Computed values

monoclinic AsBaCuOSr (Cm)
functional: HSE06
remark: doubtful: a label or description may not fit the structure that was computed
relative energy vs. the Pm ordering with 57% heteroatomic pairs: 4.243 meV per atom

orthorhombic CoCuPtTi (Pmmm), at 6 GPa
functional: r2SCAN
atomic volume: 12.6 Å³ per atom

tetragonal CdCuSe4Ti (I-4)
functional: r2SCAN
average DOS within approximately ±0.2 eV of the Fermi level: 0.737 states/eV per atom

Mn4FeNi3 (Pmmm)
functional: r2SCAN
average DOS within approximately ±0.2 eV of the Fermi level: 0.409 states/eV per atom
spin polarisation near the Fermi level: 39.65 %
largest on-site spin moment: 3.702 μ_B

monoclinic Co4PdPt (Cm), spins ferromagnetic
functional: r2SCAN
calculated band-gap energy: 0.00 eV

orthorhombic Cl2OZn2 (Fddd)
functional: PBEsol
atomic volume: 16.6 Å³ per atom

orthorhombic GaN3ScY (Imm2), at 10 GPa
functional: LDA
average electron effective mass: 0.33 m₀

orthorhombic CdK2Sn (Cmcm)
functional: r2SCAN
Debye temperature from elastic constants: 161.9 K

orthorhombic Co2Ge (Pnma), spins ferromagnetic
functional: LDA
remark: doubtful: it includes the strain energy of another functional's geometry
heat of formation: -0.26 eV atom⁻¹

GaMnRh2 (P4/mmm)
functional: PBEsol
average DOS within approximately ±0.2 eV of the Fermi level: 0.507 states/eV per atom
spin polarisation near the Fermi level: 64.70 %
largest on-site spin moment: 3.447 μ_B
magnetocrystalline anisotropy energy (MAE, easy axis positive): 0.050 meV per atom
MAE density (easy axis if positive): 0.596 MJ/m³
element-resolved orbital moment for the most magnetic element: 0.030 μ_B

rhombohedral Cu3Sr (R-3m)
functional: RPA@r²SCAN
heat of formation: -0.05 eV atom⁻¹

cubic AlHfNiPd (F-43m), on the lattice of HfPdAuAl
functional: r2SCAN
total magnetic moment per atom: 0.00 μB per atom

tetragonal F5LaSr (P4/mmm)
functional: HSE06
calculated direct band gap: 7.650 eV

monoclinic H8N2Pb4S2 (C2/c)
functional: r²SCAN+rVV10+SOC
reciprocal of the direction-averaged inverse hole effective mass: 0.706 m₀

hexagonal ordered AlSe0.5S0.5 (P-6m2)
functional: MS2
average electron effective mass: 0.53 m₀

tetragonal ClHRb2 (P4/mmm)
functional: Hartree-Fock
calculated band-gap energy: 9.99 eV